Computed values

According to r2SCAN, a Rh_Zn^{0} center in tetragonal Rh4CuZnGa2 (No. 123) (32-atom cell, from the pure elements) has a formation energy E_f of 1.87 eV.